First-principles data

Crystal, Space group, System, Theory, Result
Al₄C₂Si, -, "(112̄0)-oriented film, ≈7-Å-thick layer, indices in the ordered crystal's lattice basis", DFT-PBEsol, electron affinity χ 3.9 eV
HfGeSiN4, P21/m, -, HSE06@PBE, computed band gap 3.4 eV
AlAs, -, "Cd_{Al} center, 1 in every 27 substituted", DFT-PBE, energy of substitution 1.6 eV
Y₂Sc₃N₅, Immm, "(010) facet, 7.0 Å thin film", DFT-PBE, valence band maximum below the vacuum level 3.3 eV